With r2SCAN+rVV10, we obtain for a surface O atom (bonded to 2 Hf, and to Mo of the adsorbate; accepting an H bond from O; 0.4 Å below the adsorbate-free surface's top heavy atom) beside intact adsorbed MoO2Cl2 on monoclinic HfO2(001) after amination, with bridge-bonded NH2 at 3.8 nm⁻² and bridge-bonded OH at 3.8 nm⁻² (coverage 0.95 per nm²) (remark: the surface is metastable, as it has a lower form) a min. O-Hf bond distance of 2.09 Å, a maximum bond distance r_max(O–Hf) of 2.12 Å, an O–Mo bond length to the adsorbate of 1.98 Å and a r(H···A) as hydrogen-bond acceptor from O–H of 1.70 Å.

Calculations on the band of the C-H stretch of CH bonded to two C and Hf (5 modes per cell) at the reacting site after the step HfCp(NMe2)3 → Hf(C5H5)(NMe2)2* + NMe2* on clean (100) face of silicon with p(2×2)-ordered buckled dimers (1.2 nm² cell) with r2SCAN+rVV10 (remark: the product may have lower forms) yield a lower end of the band's harmonic frequency range of 3148 1/cm and a max. harmonic freq. in the band of 3225 1/cm.

Calculations on an ordered monolayer of the alcohol C8H18O (R-OH → RO* + ½ H2, R = octyl) on unmodified rhodium (111) (5.36 molecules per nm², 1 per cell) with rev-vdW-DF2 (remark: this kind of calculation missed its lab check) yield a ML thickness (top atom of uncoated substrate to top atom of film, leaving out H) of 11.3 Å.

Calculations on the point defect Pd_Si in 4H-carborundum (4H polytype, charge -1, spin 3/2, on the hexagonal site of Si, about C3v symmetry, nucleus: C with 4 Si at 1.87 to 1.90 Å, 4.79 Å from the atom with the most spin, mean of 3 alike) with HSE06 yield a ¹³C Fermi contact term a of 3.93 MHz, a dipolar part of the ¹³C hyperfine interaction, (A∥ − A_iso)/2 of 0.67 MHz, a Voronoi spin population of the atom of 0.017 electrons, a local s-channel spin population (PAW-sphere projection) of 0.002 electrons and a net p-electron spin within the atom's projector augmented-wave sphere of 0.009 electrons.

With r2SCAN+rVV10, we obtain for the reaction GaCl3(g) + NH2* → NH(GaCl2)* + HCl(g) (exchange with a surface group; the two bonds swap partners) at a surface Ga atom on otherwise clean GaN(10-10) (a neighbouring N bears H, 1.32 nm² cell) (remark: not checked against measurements; the saddle covers only part of the step) an activation barrier from the adsorbed state of 1.84 eV and a relative energy of the transition state (zero = separated reactants) of -1.02 eV.

Calculations on the point defect C_Zn in ZnSe (zinc monoselenide) (neutral, 1e20 defects/cm³) with r2SCAN + T-matrix and Boltzmann transport (remark: this method missed its lab check) yield a lattice thermal conductivity κL at 300 K for a boundary mean free path of 20 nm of 3.23 W/(m·K), a lattice thermal conductivity κL at 300 K for a boundary mean free path of 100 nm of 5.36 W/(m·K) and a lattice thermal conductivity κL at 300 K for a boundary mean free path of 1000 nm of 7.75 W/(m·K).

With LAK with a full core hole on r2SCAN geometries, we obtain for an O atom (of a hydroxyl; neighbours Zn at 1.90 Å (which has 4 O), Zn at 1.95 Å (4 O), Ga at 2.26 Å (5 O); H at 1.005 Å; 1.01 Å from the defect) at interstitial H (charge +1; as a hydroxyl; nearest metals Ga at 2.3 Å, Zn at 2.4 Å, Zn at 2.4 Å, Ga at 2.7 Å and Ga at 3.0 Å) in amorphous indium gallium zinc oxide with an atomic ratio of In:Ga:Zn = 1:4:1 (1 eV broadening, energy scale calibrated to ZnO's measured peak) (remark: such values missed their lab check; a learned potential made the glass) an oxygen K-edge photoabsorption onset (defined by σ reaching 0.25 Mb) of 533.80 eV, a center of gravity of the O K-edge absorption from 528 to 548 eV of 539.93 eV, an energy position of peak 1 of 4 in the O K-edge X-ray absorption near-edge structure of 536.2 eV, an absorption peak position E_peak at the O K edge (peak 2 of 4) of 538.6 eV, an energy position of peak 3 of 4 in the O K-edge absorption spectrum of 540.3 eV and a 4th peak energy in O K-XANES (of 4 peaks) of 545.6 eV.

With r2SCAN+rVV10, we obtain for a gain peak (mostly the O-H stretch of hydrogen-bonded OH bonded to Si) in the infrared difference spectrum (after less before, reacting groups only, field normal to the surface, 20 cm-1 line width) of the step Hf-O-H* + Ti(OMe)4 → Hf-O-Ti(OMe)3* + MeOH (earlier: HfCl4 binds at O-H and loses Cl as HCl, then H2O replaces the grafted group's Cl with OH, releasing HCl (three times)) on SiO2(101) (α-cristobalite, 4.9 single silanols/nm²) (1.6 nm² cell) (remark: such values missed their lab check in r2SCAN+rVV10; the product may have lower forms) a harmonic wavenumber of 3090 1/cm.

With r2SCAN ΔSCF on r2SCAN+rVV10 geometries, we obtain for a Zr atom (in C11H24N3Zr; bonded to 3 N and 5 C, and to O of the surface) of reacted ZrCp(NMe2)3 (turned into C11H24N3Zr (with H from the slab, on O)) on (0001) surface of β-Si3N4 with OH and NH coverages of 6.0 and 6.0 nm⁻² (coverage 0.67 per nm²) (remark: its lab check passed, but had no case like this; the surface is metastable, as it has a lower form; its calibration, in a metal, may not carry over; other products may be lower; less sure for a transition metal in a compound) a Zr 3d5/2 core-level binding energy (CLBE, from the surface's pre-adsorption vacuum level, aligned to one measured peak) of 186.08 eV.

Calculations on the transition state for the gas-phase ligand-exchange reaction ReF6 + SiCl4 → ReClF5 + SiCl3F (doublet path) with ωB97X-D3(BJ) yield a forming Si–F bond length of 1.78 Å and a Mayer bond order between the bond-forming Si and F atoms of 0.67.

Calculations on a slab model of the orthorhombic Pca21 Hf0.5Zr0.5O2 (101) surface (free-standing, 8 cation layers) (polar axis c, Hf and Zr in alternate planes, at -3% biaxial strain, bare) with r2SCAN+rVV10 (remark: not checked against measurements; it may have no barrier to the lower form; only metastable) yield a mean cation Bader charge QB in cation layer 7 from the positively polarised surface of 2.64 e and a mean cation Bader charge QB in cation layer 8 from the positively polarised surface of 2.59 e.

With LDA, we obtain for planar-constrained hexagonal h-AlN with 16.7% of the cations replaced by Mg and 16.7% by Zr (clamped to the wurtzite phase's (0001) plane at 0% biaxial strain, one quasi-random Al32Mg8Zr8N48 cell) (remark: not checked against measurements) a lattice parameter a of 3.226 Å and a unit-cell parameter c of 4.474 Å.

With DD-PBE0 on HSE06 geometries, we obtain for the (Ge_Al–Hf_Al) defect complex in α-aluminium oxide (charge -1, spin 1/2, about C3 symmetry, nucleus: O with 4 Al at 1.86 to 1.98 Å, 3.02 Å from the atom with the most spin, mean of 3 alike) an isotropic ¹⁷O hyperfine constant A_iso of -21.0 MHz, a ¹⁷O anisotropic HFCC A_aniso (A∥ = A_iso + 2A_aniso) of -2.66 MHz, an eQV_zz/h at the ¹⁷O nucleus of 2.28 MHz and a Voronoi spin population of the atom of 0.031 electrons.

With LDA, we obtain for Mn at the Σ3 (110) twist grain boundary in bcc Mo (substituting for Mo, 4.75 solute atoms per nm²) a Mn impurity moment of 2.00 Bohr magnetons.

Calculations on the vapor-phase exchange reaction [Ni(acac)2] + SiCl4 → [Ni(acac)Cl] + SiCl3OC(CH3)(CHC(CH3)(O)) (acac: acetylacetonate) with PBE0-D3(BJ)//ωB97X-D3(BJ) (remark: not checked against measurements; a ground state's spin is unsure) yield a ΔHTS (T = 298 K, triplet, step 1/2, rel. to separated reactants) of 7.3 kJ/mol.

Calculations on Ga on Cd's site in zinc-blende CdTe (space group F-43m) (with the pure elements as reservoirs) with r2SCAN+rVV10 with HSE06 band edges (remark: not checked against measurements) yield a formation energy with the Fermi level at midgap of 0.38 eV and a most stable charge state with the Fermi level at midgap of 1 e.